Calculated properties

[PBE0-D3(BJ)//ωB97X-D3(BJ)] gaseous c-C3F6O, name: hexafluoropropylene oxide: VIE = 12.52 eV
[CCSD(T)//ωB97X-D3(BJ)] gaseous TaClBr2, name: dibromochlorotantalum (remark: not checked against measurements; a ground state's spin is unsure): VIE = 7.50 eV, adiabatic ionisation energy = 7.30 eV, vertical EA = 1.38 eV, adiabatic electron affinity (AEA) = 1.61 eV
[CCSD(T)//ωB97X-D3(BJ)] gaseous HfOCl, name: chlorooxohafnium (remark: not checked against measurements): VIE = 7.70 eV, adiabatic ionisation energy = 7.63 eV, vertical EA = 2.04 eV, adiabatic electron affinity (AEA) = 2.13 eV, vertical detachment energy of the anion = 2.19 eV
[ωB97M-V//ωB97X-D3(BJ)] gaseous W(O)H2, name: dihydridooxotungsten (remark: not checked against measurements): VIE = 9.56 eV, adiabatic ionisation energy = 8.44 eV, vertical EA = 1.28 eV
[PBE0-D3(BJ)//ωB97X-D3(BJ)] gaseous RhCl(PF3)2, name: chlorobis(trifluorophosphine)rhodium (remark: not checked against measurements): VIE = 9.24 eV, adiabatic ionisation energy = 8.84 eV, vertical EA = 1.81 eV, adiabatic electron affinity (AEA) = 2.59 eV, vertical detachment energy of the anion = 3.30 eV
[r²SCAN-D4//ωB97X-D3(BJ)] gaseous BMe2(NMe2), name: (dimethylamino)dimethylborane (remark: this method's mean absolute error is over its lab check's limit): VIE = 8.71 eV
[B2GP-PLYP-D3(BJ)//ωB97X-D3(BJ)] gaseous [CuI]2, name: copper monoiodide dimer: VIE = 8.68 eV
[ωB97M-V//ωB97X-D3(BJ)] gaseous CuI, name: copper monoiodide (remark: includes a large, rough spin-orbit shift): VIE = 8.76 eV
[B2GP-PLYP-D3(BJ)//ωB97X-D3(BJ)] gaseous HfCpH2, name: (cyclopentadienyl)dihydridohafnium (remark: not checked against measurements): VIE = 6.61 eV, adiabatic ionisation energy = 6.32 eV, vertical EA = 0.31 eV
[r²SCAN-D4//ωB97X-D3(BJ)] gaseous WH2F4, name: tetrafluorodihydridotungsten (remark: not checked against measurements): VIE = 11.48 eV, first adiabatic ionization energy (cation relaxes to a rearranged structure) = 8.83 eV, vertical EA = 1.79 eV, adiabatic electron affinity (AEA) = 2.28 eV, vertical detachment energy of the anion = 2.85 eV
[CCSD(T)//ωB97X-D3(BJ)] gaseous Se(NH2)(NEtMe), name: amido(ethylmethylamido)selenium (remark: not checked against measurements): VIE = 8.52 eV
[r²SCAN-D4//ωB97X-D3(BJ)] gaseous Zn(dmae), name: (2-dimethylaminoethoxo)zinc (remark: not checked against measurements): VIE = 7.01 eV, vertical EA = 0.64 eV, adiabatic EA (anion rearranges during geometry optimization) = 1.15 eV, VDE of the rearranged anion = 1.99 eV
[PBE0-D3(BJ)//ωB97X-D3(BJ)] gaseous MgCl(NMe2), name: chloro(dimethylamido)magnesium (remark: not checked against measurements): VIE = 7.70 eV, adiabatic ionisation energy = 7.45 eV, vertical EA = 0.24 eV, adiabatic electron affinity (AEA) = 0.89 eV, vertical detachment energy of the anion = 1.58 eV
[ωB97M-V//ωB97X-D3(BJ)] gaseous GaCl(NEt2), name: chloro(diethylamido)gallium (remark: not checked against measurements): VIE = 8.20 eV, vertical EA = 1.63 eV, adiabatic electron affinity (AEA) = 2.40 eV, vertical detachment energy of the anion = 2.97 eV
[CCSD(T)//ωB97X-D3(BJ)] gaseous CH2ClCH2Cl, name: 1,2-dichloroethane: VIE = 11.29 eV, adiabatic ionisation energy = 10.69 eV
[r²SCAN-D4//ωB97X-D3(BJ)] gaseous Ir(CO)3, name: tricarbonyliridium (remark: not checked against measurements): VIE = 8.19 eV, adiabatic ionisation energy = 7.95 eV, vertical EA = 1.96 eV, adiabatic electron affinity (AEA) = 2.71 eV, vertical detachment energy of the anion = 3.45 eV